Ru5Ge (Cmmm, no. 65), under +3% shear between [001] and [100] by PBEsol => calculated band-gap energy 0.00 eV
Co2Ag (I4/mmm, no. 139) by r2SCAN (remark: doubtful: it relaxed to a cell whose proportions differ from the given one's by over 8%) => calculated band-gap energy 0.00 eV
CaAuBi (P4/nmm, no. 129) by HSE03 => calculated band-gap energy 0.00 eV
Mg4In3Ga (P4/mmm, no. 123) by HSE06 => calculated band-gap energy 0.00 eV
Y2Cu4As5 (I4/mmm, no. 139) by HISS => calculated band-gap energy 0.00 eV
CaInSb (P63/mmc, no. 194), external pressure of 2 GPa by r2SCAN+SOC => calculated band-gap energy 0.00 eV
HfZr2S3Se3 (Cm, no. 8), (001)-plane biaxial strain: -0.8% by r2SCAN+rVV10 => calculated band-gap energy 0.80 eV
Sc2Te (P63mc, no. 186) by PBEsol => calculated band-gap energy 0.00 eV
CAl4Cl6O (R3m), at 1 GPa by HSE06+D3 => calculated band-gap energy 3.33 eV
Ta7Ru (I4/mmm, no. 139) by r2SCAN-L => calculated band-gap energy 0.00 eV
CsCdCoH6 (P312, no. 149), external pressure of 6 GPa by AM05 => calculated band-gap energy 1.83 eV
Zr4Ir4Si3Ge (Pm, no. 6), -4.5% [100] uniaxial strain, lateral dimensions fixed by r2SCAN+SOC => calculated band-gap energy 0.00 eV
TiMnIr6 (P-6m2, no. 187) by r2SCAN => calculated band-gap energy 0.00 eV
TlGaSTe (P3m1, no. 156) by SG4 => calculated band-gap energy 0.00 eV
PbF4 (C2/c, no. 15) by MGGAC => calculated band-gap energy 2.55 eV
Y4IrNi3 (I4/mmm, no. 139) by mBEEF => calculated band-gap energy 0.00 eV
FeRu6Sb (P4/mmm, no. 123) by LDA (VWN) => calculated band-gap energy 0.00 eV
MoMn2Al5 (I4/mmm, no. 139), under uniaxial strain of -3% in the [100] direction by HSE06 => calculated band-gap energy 0.00 eV
Fe2PdMn6 (C2/m, no. 12), (001)-plane biaxial strain: -0.8% by PBEsol (remark: not the ground state; doubtful) => calculated band-gap energy 0.00 eV
HfNbSnS6 (P-31c, no. 163) by PBEsol+DMFT => calculated band-gap energy 0.00 eV
Cd4PbTe5 (R-3m, no. 166), external pressure of 1.5 GPa by LDA => calculated band-gap energy 0.00 eV
ZrMo2SiC4 (P3m1, no. 156), (11-20)-plane biaxial strain: +0.5% by HSE06 => calculated band-gap energy 0.00 eV
MgCd2HgS4 (I-42m, no. 121) by revTPSS => calculated band-gap energy 1.33 eV
In6Ga2N (Fm-3m, no. 225) by r2SCAN => calculated band-gap energy 0.00 eV